DFT results

formula	space group	system	method	remark	surface energy [J/m2]
magnesium cadmium sulfide (Mg$_5$CdS$_6$)	C2/m	(010) slab, 11.1 Å slab	r²SCAN+rVV10+SOC	doubtful: it includes the strain energy of another functional's geometry	1.14
Au3In2Sb	Cmcm	(010) surface, 7.4 Å film	PET-OMat-S (machine-learned potential)	-	0.45
titanium aluminum niobium carbide (TiAlNb$_2$C$_4$)	C2/m	(010) slab, 6.2 Å slab	DFT-r2SCAN	-	3.21
calcium niobium oxide (CaNbO$_3$)	R3c	(11-20) slab, 8.3 Å slab	BEEF-vdW	doubtful: it includes the strain energy of another functional's geometry	1.16
In2SnBr2I2	C2/m	(001) surface, 15.0 Å film	DFT-HSE06	-	0.09
NiAs-type NbS	P63/mmc	(11-20) surface, 9.8 Å film	DFT-HSE06	doubtful: it includes the strain energy of another functional's geometry	1.17
cesium sodium telluride (CsNaTe)	P4/nmm	(100) slab, 13.1 Å slab	DFT-HSE06	-	0.27
intermetallic Pd$_3$Ag	P6$_3$/mmc	(0001) slab, 6.9 Å slab	vdW-DF-cx	doubtful: it includes the strain energy of another functional's geometry	1.67
Ba2Sr8Mg	C2/m	(110) surface, 12.1 Å film	DFT-PBEsol	-	0.42
NaSrAs	F-43m	(110) surface, 12.6 Å film	DFT-PBEsol	-	0.56
intermetallic W$_6$Fe$_7$	R-3m	(10-11) slab, 4.0 Å slab	PBEsol+SOC	-	3.70
titanium sulfide (TiS)	I4$_1$md	(110) slab, 11.3 Å slab	SevenNet-0 (machine-learned potential)	-	0.79